We ran PBEsol on a palladium-on-gold substitution (PdAu) in CaAu₄Cd₂ (I4/mmm, No. 139) (1 in 16) and found that its substitution energy is -0.11 eV.

When a niobium-on-titanium substitution (NbTi) in Ti₄Co₇Ge₆ (Im3̄m, No. 229) (1 in 8) is calculated with PET-MAD-S 1.6 (machine-learned potential), the substitution energy is 0.81 eV.

When the (100) facet of CoAuCu₄Sn₆ (C2/m, No. 12) (12.5 Å film) is calculated with HSE12 (remark: doubtful: it includes the strain energy of another functional's geometry), the surface energy is 1.00 J/m².

When Tc₂PdPtO₈ (P1̄, No. 2) is calculated with r2SCAN, the density is 7.920 g/cm³, the mean distance to the nearest neighbour is 1.932 Å, the lattice constant a is 4.558 Å, the lattice constant b is 5.549 Å, the lattice constant c is 5.550 Å and the mean distance from Pd to its 6 nearest neighbours is 2.096 Å.

When Ba₃Ag₃Al₂CdGe₆ (F222, No. 22) is calculated with PBEsol (remark: doubtful: it relaxed to a cell whose proportions differ from the given one's by over 8%), the energy of formation is -0.40 eV per atom.

When the (110) surface of IrRhIn2 (Fm-3m) (11.3 Å film) is calculated with HISS+SOC, the density of states within about 0.2 eV of the Fermi level is 0.332 states/eV per atom.

We ran PBEsol on a neutral Te-on-Se antisite (site 3 of 3) in Pb6Se5Te (Pmmm) (24-atom cell, from the pure elements) and found that its defect formation energy is 0.36 eV.

We ran PBEsol on MgAgCu (P4/nmm) and found that its density of states within about 0.2 eV of the Fermi level is 0.310 states/eV per atom, its shear modulus (Hill average) is 42.64 GPa, its Young's modulus (Hill average) is 110.0 GPa, its elastic constant C11 is 125.9 GPa, its elastic constant C12 is 66.89 GPa and its elastic constant C13 is 75.37 GPa.